Computed values

- anatase TiO2 with 1 W for Ti and 2 N for O in 8 formula units, lowest arrangement found, stress-free, space group Cm, the ideal anatase cell's axes a ≤ b: DFT (LDA) (remark: the same calculation in r2SCAN+rVV10 missed its lab check) soft-mode frequency along a 258 cm-1, soft-mode frequency along b 201 cm-1, soft-mode frequency along c 311 cm-1, soft-mode share of the ionic permittivity along a 0.59, soft-mode share of the ionic permittivity along b 0.12, soft-mode share of the ionic permittivity along c 0.34
- alpha-Ti (space group P63/mmc), Sn migration by the vacancy mechanism, path: the lowest for long-range travel within one plane, on Ti's site, paired with a vacancy of Ti: DFT (PBEsol) migration barrier 0.51 eV